Simulation summary

Si + Au system (two neutral atoms in free space), most stable electronic state found within the spin-unrestricted approach by scalar-relativistic r2SCAN => expectation value of S² (1.2 Å apart) 0.76, expectation value of S² (1.3 Å apart) 0.76, expectation value of S² (1.4 Å apart) 0.76, expectation value of S² (1.5 Å apart) 0.76, expectation value of S² (1.6 Å apart) 0.76, expectation value of S² (1.8 Å apart) 0.76
Mo + Au system (two neutral atoms in free space), most stable electronic state found within the spin-unrestricted approach by scalar-relativistic r2SCAN => expectation value of S² (2.4 Å apart) 8.79
an isolated pair of neutral Mn and Sr atoms, lowest electronic state found, spin-unrestricted by scalar-relativistic r2SCAN => expectation value of S² (1.2 Å apart) 0.75, expectation value of S² (1.3 Å apart) 0.75, expectation value of S² (1.4 Å apart) 0.76, expectation value of S² (1.5 Å apart) 0.77, expectation value of S² (1.6 Å apart) 3.82, expectation value of S² (1.8 Å apart) 3.97
an isolated pair of neutral Zr and Re atoms, lowest electronic state found, spin-unrestricted by scalar-relativistic r2SCAN => expectation value of S² (0.8 Å apart) 0.76, expectation value of S² (0.9 Å apart) 0.75, expectation value of S² (1 Å apart) 0.75, expectation value of S² (1.1 Å apart) 0.75, expectation value of S² (1.2 Å apart) 0.75, expectation value of S² (1.3 Å apart) 0.75